Calculated properties

| Formula | Space group | Functional | Result |
|---|---|---|---|
| Mo2WH3 | Cmcm | r²SCAN | volumetric mass density 12.01 g/cc; ⟨dNN⟩ 2.058 angstrom; cell length a 8.743 angstrom; unit-cell edge length b 5.049 angstrom; c-axis lattice parameter 4.746 angstrom; mean nearest-neighbour (NN) distance of tungsten for a coordination number of 6 2.058 angstrom |
| LuCuSi | P6_3/mmc | r²SCAN+SOC | formation energy -0.7 eV/atom |